Simulation summary

* Rb2KAg3Sb2 [R-3m]: HSE06 (remark: doubtful: it includes the strain energy of another functional's geometry) E_form -0.38 eV/atom
* InGaCl6 [C2]: GW (G0W0@HSE06) calculated band-gap energy 6.60 eV
* Li2InAlSSe3 [P1]: PET-OMAD-S (machine-learned potential) (remark: without LO-TO splitting) highest-frequency Γ mode without LO–TO splitting 407 cm^-1
* BaZnCd6 [P4/mmm], -1% biaxial strain in the (110) plane: PBEsol atomic volume 24.5 Å^3/atom